Compound; Symmetry; System; Theory; Result; experiment
ordered TiCuSiAs0.5P0.5; P4mm; -; r2SCAN meta-GGA; "ρ_calc 5.666 g/cc; nearest-neighbor distance averaged over all atoms 2.483 Å; a 3.502 Å; c-axis length 9.196 Å; mean radius of the first coordination shell around the titanium site 2.722 Å"; -
TiSc; P-6m2; 3 + 3 superlattice; GGA-PBEsol; "ρ_calc 3.881 g/cc; nearest-neighbor distance averaged over all atoms 2.913 Å; a 3.075 Å; c-axis length 14.55 Å; average nearest-neighbor distance around Ti (CN = 12) 2.972 Å; average nearest-neighbor distance around Sc (CN = 12) 3.111 Å"; -
HgPd5; Cmmm; -; r2SCAN meta-GGA; "ρ_calc 12.91 g/cc; nearest-neighbor distance averaged over all atoms 2.771 Å; a 3.910 Å; cell length b 12.03 Å; c-axis length 4.006 Å; average distance from the Hg site to its 12 nearest neighbors 2.826 Å"; -
YBaSb; P4/nmm; -; GGA-PBEsol; "ρ_calc 5.582 g/cc; nearest-neighbor distance averaged over all atoms 3.304 Å; a 4.748 Å; c-axis length 9.184 Å; average distance from the Y site to its 8 nearest neighbors 3.274 Å"; -
PbSrSO6; P312; -; r2SCAN meta-GGA; "ρ_calc 5.803 g/cc; nearest-neighbor distance averaged over all atoms 1.835 Å; a 5.180 Å; c-axis length 5.207 Å; average distance from the S site to its 6 nearest neighbors 1.690 Å"; -
ordered GaSbS1.5Te1.5; R-3m; -; r²SCAN+D3(BJ); "ρ_calc 5.802 g/cc; nearest-neighbor distance averaged over all atoms 2.729 Å; a 3.839 Å; c-axis length 57.97 Å; average distance from the Ga site to its 6 nearest neighbors 2.597 Å"; -
LaLiSe2; P-3m1; -; r2SCAN meta-GGA; "ρ_calc 4.744 g/cc; nearest-neighbor distance averaged over all atoms 2.971 Å; a 4.211 Å; c-axis length 6.923 Å; average distance from the Li site to its 6 nearest neighbors 2.956 Å"; -
ordered BaSe0.25Te0.75; Cmmm; -; GGA-PBEsol; "ρ_calc 5.233 g/cc; nearest-neighbor distance averaged over all atoms 3.388 Å; a 9.687 Å; cell length b 13.69 Å; c-axis length 4.838 Å; average distance from the Ba site to its 6 nearest neighbors 3.424 Å"; -
alpha-tungsten; -; +1.5% uniaxial strain along [110]; r2SCAN meta-GGA; "ρ_calc 19.08 g/cc; nearest-neighbor distance averaged over all atoms 2.732 Å; shortest W nearest-neighbour distance 2.732 Å; longest W bond length in the first coordination shell 2.768 Å; strain averaged over the two transverse directions -0.444 %"; unstrained W (Im-3m): density = 19.25 g/cm³ (near STP)
Sr2PBr; I41/amd; -; HSE06 hybrid DFT; "ρ_calc 3.751 g/cc; nearest-neighbor distance averaged over all atoms 3.003 Å; a 6.210 Å; c-axis length 13.14 Å; average nearest-neighbor distance around P (CN = 6) 3.069 Å"; -
ordered Na2Se0.25S0.75; Pm-3m; -; r2SCAN meta-GGA; "ρ_calc 2.111 g/cc; nearest-neighbor distance averaged over all atoms 2.832 Å; a 6.561 Å; average nearest-neighbor distance around Se (CN = 8) 2.882 Å; average nearest-neighbor distance around S (CN = 8) 2.828 Å"; -
Sr2Sb2O5; C2/m; -; HSE06 hybrid DFT; "ρ_calc 5.008 g/cc; nearest-neighbor distance averaged over all atoms 2.158 Å; a 13.49 Å; cell length b 3.800 Å; c-axis length 7.105 Å; lattice angle β of the conventional cell 114.8 deg"; -